DFT results

crystal	symmetry	system	theory	remark	result
Al$_7$S$_{10}$	R32	-	r2SCAN meta-GGA	-	V/N 22.7 A^3/atom
m-hafnium oxide	-	Sc$_{Hf}$-Sn$_{Hf}$	HSE06 hybrid DFT	-	pairing energy ((Sc$_{Hf}$-Sn$_{Hf}$) (q = 0) from Sc$_{Hf}$ (q = 0) + Sn$_{Hf}$ (q = 0), > 0 is attractive) 0.02 eV; pairing energy ((Sc$_{Hf}$-Sn$_{Hf}$) (q = -1) from Sc$_{Hf}$ (q = -1) + Sn$_{Hf}$ (q = 0), > 0 is attractive) 0.03 eV; pairing energy ((Sc$_{Hf}$-Sn$_{Hf}$) (q = -3) from Sc$_{Hf}$ (q = -1) + Sn$_{Hf}$ (q = -2), > 0 is attractive) -0.26 eV
CdZn3O4	Pmn21	(110) surface, ending in CdO over ZnO, from the bulk band edges	HSE06 hybrid DFT	-	ionisation energy 6.54 eV
Tb4Bi3	I-43d	(100) surface, ending in half a plane of Bi over 2 Tb	r2SCAN+rVV10	-	surface energy per unit area 1.05 J/m2
α-quartz GeO2	P3121	P on Ge's site next to a vacancy of Ge	HSE06 hybrid DFT	P_Ge–v_Ge can rearrange into a lower defect	metastable transition level ε(2-/-) measured from the VBM 4.61 eV; metastable transition level ε(2-/-) measured down from the CBM 0.85 eV
orthorhombic potassium calcium fluoride	Pnma	Nd$_{Ca}$, under the most favorable growth conditions for the defect	r2SCAN with HSE06 band edges	-	defect formation enthalpy with the Fermi energy at midgap -1.95 eV
Sr$_2$ZnO$_3$	Pnma	La$_{Sr}$, 4c site (0.09, 0.25, 0.22)	r2SCAN with HSE06 band edges	-	transition level ε(0/+) measured from the VBM 4.27 eV; transition level ε(0/+) measured down from the CBM 0.03 eV
Ca$_2$Ni$_7$(0001) surface	R-3m	Ni-terminated, with Ca beneath and, on the other side, Ca-terminated, with 3 Ni beneath	r2SCAN meta-GGA	-	averaged surface energy E$_{surf}$ 1.27 J/m2; directionally averaged mean tensile surface stress f 2.5 N/m
Ag2CdGeTe2Se2	C2	(001) surface, ending in half a plane of Cd over Te, from the bulk band edges	HSE06 hybrid DFT	-	conduction band minimum below the vacuum level 4.75 eV
copper magnesium tin selenide(001) surface	I-4	terminated by Sn (out of CuSn), with 2 Se beneath, from the bulk band edges	r2SCAN meta-GGA	-	conduction band minimum below the vacuum level 4.82 eV
silicon	-	Bi$_{Si}$-C$_{i}$	HSE06 hybrid DFT	the host may rearrange around Bi_Si–C_i(-1)	net spin moment at charge -1 0 μ_B
α-tin selenide	Pnma	O$_{Se}$, under the most favorable growth conditions for the defect	r2SCAN+rVV10 with HSE06 band edges	-	defect formation enthalpy with the Fermi energy at midgap 0.80 eV
CsTbS$_2$(10-14) surface	R-3m	S-terminated, with CsTb beneath	r2SCAN+rVV10	4f levels left out	occupied surface-state level above the bulk VBM 0.14 eV; isotropic part of the surface stress tensor (positive for tension) 0.5 N/m
Ge$_3$SeS$_2$	P2$_1$/m	As$_{Ge}$, Wyckoff position 2e at (0.34, 0.25, 0.83)	r2SCAN+rVV10 with HSE06 band edges	further charges may be stable	transition level ε(-/+) measured from the VBM 0.62 eV; transition level ε(-/+) measured down from the CBM 0.28 eV
SrB2O4	Pbcn	(102) surface, ending in half a plane of O over half a plane of B2O2, half a plane of SrO2, half a plane of B2O2, half a plane of O and Sr, from the bulk band edges	r2SCAN meta-GGA	-	ionisation energy 6.96 eV
Al2CS	P-4m2	C on S's site	r2SCAN with HSE06 band edges	-	unpaired electron number in the q = 0 state 2; unpaired electron number in the q = -1 state 1
alpha-terbium(III) sulfide	-	-	r2SCAN with HSE06 band edges	-	p-type pinning level above the valence band edge 0.08 eV; n-type Fermi-level limit below the conduction band edge -1.52 eV
rhombohedral antimony(0001) surface	-	Sb-terminated, with Sb beneath	r2SCAN+rVV10	-	isotropic part of the surface stress tensor (positive for tension) 1.2 N/m
PdGe2	Fm-3m	(110) surface, ending in half a plane of PdGe2 over PdGe2	r2SCAN meta-GGA	-	WF 4.62 eV
rhombohedral aluminum carbide	R-3m	Be$_{Al}$, 6c site (0, 0, 0.29), most favorable growth conditions for this defect	r2SCAN with HSE06 band edges	-	formation energy (charge 0, Fermi level at VBM) 2.01 eV; formation energy (charge -1, Fermi level at VBM) 2.10 eV
ordered Hf$_{0.5}$Zr$_{0.5}$O$_2$	Pc	F$_{O}$-Sc$_{Hf}$, ordered alloy	HSE06 hybrid DFT	-	net spin moment at charge +1 1 μ_B; net spin moment at charge 0 0 μ_B; net spin moment at charge -1 1 μ_B; net spin moment at charge -2 0 μ_B
Li$_4$SrP$_2$	R-3m	V$_{Li}$, 6c site (0, 0, 0.43)	HSE06 hybrid DFT	-	transition level ε(-/0) measured from the VBM 0.04 eV; transition level ε(-/0) measured down from the CBM 1.61 eV
boron oxide-II(010) surface	-	O-terminated, with B beneath	r2SCAN meta-GGA	-	unoccupied surface-state position below the conduction band edge 1.99 eV; isotropic part of the surface stress tensor (positive for tension) 1.5 N/m
cadmium telluride	-	Ge interstitial migration, +2 charge state	HSE06 hybrid DFT	this method missed its lab check	E$_{mig}$ for diffusion in three dimensions 0.98 eV